First-principles data

At the revTPSS level, Ir5Ni2Si2Ge2 (space group P3m1) (remark: doubtful: it includes the strain energy of another functional's geometry) shows an E_form of -0.29 eV/atom. According to SevenNet-0 (machine-learned potential), BaOsF6 (space group R-3m) has an E_form of -2.54 eV/atom. According to DFT-r2SCAN, CaSn2Bi2 (space group P6_3/mmc) has an E_form of -0.23 eV/atom. According to DFT-r2SCAN, CsCoS2 (space group Immm) has an E_form of -0.87 eV/atom. At the DFT-PBEsol level, TaW6Cu (space group P4/mmm) shows an E_form of 0.19 eV/atom. At the WC level, Mg2RuAl (space group P6_3/mmc) (remark: doubtful: it includes the strain energy of another functional's geometry) shows an E_form of -0.18 eV/atom. According to PET-OMat-S (machine-learned potential), PdSi3 (space group Pmmn) has an E_form of 0.02 eV/atom. At the PET-OMAD-S (machine-learned potential) level, PtAg2Au2 (space group Cm) shows an E_form of 0.00 eV/atom. According to PET-OMAD-S (machine-learned potential), Li2HgSiSe4 (space group Aem2) has an E_form of -0.71 eV/atom. According to DFT-PBEsol, NaScAsH (space group P6_3mc) has an E_form of -0.56 eV/atom. At the optPBE-vdW level, Ti2InN (space group R3m) shows an E_form of -1.10 eV/atom. At the DFT-HSE06 level, Tl3AlSn4 (space group Cmmm) (remark: doubtful: it includes the strain energy of another functional's geometry) shows an E_form of 0.13 eV/atom. According to rVV10, Co3PtSe4S4 (space group C2/m) has an E_form of -0.36 eV/atom. At the DFT-PBEsol level, CaLaIr3Rh (space group R-3m) shows an E_form of -0.56 eV/atom. According to r²SCAN+rVV10, Ni2BrCl3 (space group P1) (P1 order with 36% unlike pairs) has an E_form of -0.70 eV/atom. At the MACE-MPA-0 (machine-learned potential) level, WV2C (space group Cmcm) shows an E_form of -0.16 eV/atom.